Calculated properties

| Formula | Space group | System | experiment | Theory | Result |
|---|---|---|---|---|---|
| Sn4GeC3 | P-43m | Ga substituting for Sn (Ga_Sn), 6.25% Ga doping | - | DFT-PBE | a 5.354 Å; average bond length at the dopant site (4 nearest neighbors) 2.203 Å; volumetric strain based on volume per atom -1.525 % |
| HgZnF4 | Cmmm | - | - | DFT (LDA) | a 6.975 Å; b lattice parameter 7.067 Å; c-axis lattice parameter 3.267 Å; ρ_calc 7.052 g/cm3; average nearest-neighbor distance 2.030 Å; minimum nearest-neighbour distance 1.943 Å |
| MgAg | R-3m | Zn substituting for Mg, 6.25% Zn | - | DFT-PBEsol | a 3.008 Å; c-axis lattice parameter 13.69 Å; average bond length at the dopant site (12 nearest neighbors) 2.893 Å; volumetric strain based on volume per atom -1.169 % |
| Ga2AlPAs2 | I-4m2 | - | - | DFT-PBEsol | a 3.952 Å; c-axis lattice parameter 16.80 Å |
| Mo4Se3S5 | Cm | - | - | r2SCAN+D3(BJ) | a 25.83 Å; b lattice parameter 3.218 Å; c-axis lattice parameter 5.565 Å |
| InGaSe2 | P-6m2 | Cd substituting for Ga, 1 in 8 | - | PBE+D3(BJ) | a 3.932 Å; c-axis lattice parameter 16.00 Å; average bond length at the dopant site (4 nearest neighbors) 2.607 Å; volumetric strain based on volume per atom 0.023 % |
| BaSnHf2O6 | Amm2 | - | - | DFT-PBE | a 8.332 Å; b lattice parameter 5.894 Å; c-axis lattice parameter 5.984 Å; ρ_calc 8.014 g/cm3; average nearest-neighbor distance 2.150 Å; average Sn nearest-neighbor distance 2.198 Å |
| RuCuAl2 | P4/mmm | Cd substituting for Al (Cd_Al), 1/16 substitution | - | DFT (r2SCAN) | a 4.174 Å; c-axis lattice parameter 3.040 Å; average bond length at the dopant site (8 nearest neighbors) 2.658 Å; volumetric strain based on volume per atom 1.626 % |
| zinc blende cadmium(II) oxide | - | - | CdO (Fm-3m): density 8.15 g/cm³ (293 K, crystalline) | DFT-PBE | a 5.154 Å; ρ_calc 6.229 g/cm3; average nearest-neighbor distance 2.232 Å; minimum nearest-neighbour distance 2.232 Å |
| AuCuSnBi | P3m1 | - | - | DFT-PBE | a 4.441 Å; c-axis lattice parameter 5.384 Å; ρ_calc 10.62 g/cm3; average nearest-neighbor distance 2.739 Å; minimum nearest-neighbour distance 2.633 Å |
| NbWCN | Pmm2 | Bi substituting for W (Bi_W), 12.5% Bi doping | - | DFT-PBE | a 2.906 Å; b lattice parameter 2.986 Å; c-axis lattice parameter 5.133 Å; average bond length at the dopant site (6 nearest neighbors) 2.428 Å; volumetric strain based on volume per atom 3.095 % |
| RuIr3O8 | Cmmm | In substituting for Ir (In_Ir) (site 1 of 2), 1/6 substitution | - | DFT (r2SCAN) | a 6.399 Å; b lattice parameter 6.434 Å; c-axis lattice parameter 6.370 Å; average bond length at the dopant site (6 nearest neighbors) 2.097 Å; volumetric strain based on volume per atom 2.368 % |
| SnZnSeTe | R3m | - | - | DFT-PBEsol | a 4.071 Å |
| GeSiO4 | P21 | N substituting for O (N_O) (site 1 of 4), 1/16 substitution | - | DFT-PBEsol | a 5.027 Å; b lattice parameter 5.025 Å; c-axis lattice parameter 7.001 Å; average bond length at the dopant site (2 nearest neighbors) 1.784 Å; volumetric strain based on volume per atom 0.348 % |
| Ge2STe | R3m | N substituting for S (N_S), 14.3% N doping | - | rev-vdW-DF2 | a 3.973 Å; c-axis lattice parameter 20.64 Å; average bond length at the dopant site (3 nearest neighbors) 1.972 Å; volumetric strain based on volume per atom -1.404 % |
| FeNiB2 | Pmn21 | - | - | DFT-PBEsol | a 3.070 Å; b lattice parameter 5.097 Å; c-axis lattice parameter 3.931 Å; ρ_calc 7.351 g/cm3; average nearest-neighbor distance 1.959 Å; minimum nearest-neighbour distance 1.852 Å |